crystal & case & method & remark & result \\
\hline
Cl diffusion along the Σ5 twist grain boundary on the (001) plane of fcc Rh & - & DFT (r2SCAN) & this method missed its lab check; may depend on the cell's width & change in diffusion activation energy from bulk to boundary (direction of lowest activation energy) -0.92 eV; activation energy in the easiest direction minus the bulk value, plus the segregation energy -2.44 eV \\
Si self-diffusion along the Σ7 (321)[-111] symmetric tilt grain boundary in diamond-cubic Si & net charge 0 e & DFT (r2SCAN) & not checked against measurements; not relaxed in its magnetic state & change in diffusion activation energy from bulk to boundary (direction of lowest activation energy) -1.15 eV \\